Calculated properties

| Formula | Symmetry | Theory | Result |
|---|---|---|---|
| rhombohedral Ca-Rh compound Ca3Rh2 | R-3 | r2SCAN meta-GGA | resistivity times mean free path along worst axis 41.0 ×10⁻¹⁶ Ω m² |
| hexagonal YMgSi (yttrium magnesium silicide) | P-62m | r2SCAN meta-GGA | resistivity times mean free path along worst axis 56.2 ×10⁻¹⁶ Ω m²; spin polarisation of current 12 % |
| trigonal Ti-Co-Sn compound Ti2Co3Sn | P-3m1 | r2SCAN meta-GGA | resistivity times mean free path along worst axis 49.8 ×10⁻¹⁶ Ω m²; spin polarisation of current 100 % |
| monoclinic Sc-Nb-Ru compound ScNb5Ru6 | P2/m | r2SCAN meta-GGA | resistivity times mean free path along worst axis 14.6 ×10⁻¹⁶ Ω m² |
| tetragonal La-Zn-Ga compound La5ZnGa2 | I4/mcm | r2SCAN meta-GGA | resistivity times mean free path along worst axis 46.5 ×10⁻¹⁶ Ω m²; spin polarisation of current 9 % |
| orthorhombic NbRuB3 (niobium ruthenium boride) | Cmcm | r2SCAN meta-GGA | resistivity times mean free path along worst axis 28.8 ×10⁻¹⁶ Ω m² |
| orthorhombic Sr-Ag-Ga compound SrAg4Ga | Cmmm | r2SCAN meta-GGA | resistivity times mean free path along worst axis 20.0 ×10⁻¹⁶ Ω m² |
| La2Al3Ge4 | Cmce | r2SCAN meta-GGA | resistivity times mean free path along worst axis 53.0 ×10⁻¹⁶ Ω m² |
| Y2AgAu2 | P4/mbm | r2SCAN meta-GGA | resistivity times mean free path along worst axis 15.0 ×10⁻¹⁶ Ω m² |
| tetragonal NbMnSi (niobium manganese silicide) | P4/nmm | r2SCAN meta-GGA | resistivity times mean free path along worst axis 15.1 ×10⁻¹⁶ Ω m²; spin polarisation of current 14 % |
| tetragonal Ti-Ni-Zn compound TiNi5Zn2 | I4/mmm | r2SCAN meta-GGA | resistivity times mean free path along worst axis 14.1 ×10⁻¹⁶ Ω m² |
| tetragonal Sr-Mn-Pt-Sn compound Sr2MnPt4Sn3 | P-4m2 | r2SCAN meta-GGA | resistivity times mean free path along worst axis 90.0 ×10⁻¹⁶ Ω m² |
| monoclinic La2AlGe2 (lanthanum aluminum germanide) | C2/m | r2SCAN meta-GGA | resistivity times mean free path along worst axis 57.7 ×10⁻¹⁶ Ω m² |
| tetragonal Ca-La-Sn compound CaLa2Sn | P4/mmm | r2SCAN meta-GGA | resistivity times mean free path along worst axis 26.2 ×10⁻¹⁶ Ω m² |
| hexagonal Ba2Ge3Si4Sr3 | P-62m | r2SCAN meta-GGA | resistivity times mean free path along worst axis 283 ×10⁻¹⁶ Ω m² |
| orthorhombic Pt-Au-Al compound PtAu2Al6 | Immm | r2SCAN meta-GGA | resistivity times mean free path along worst axis 10.5 ×10⁻¹⁶ Ω m² |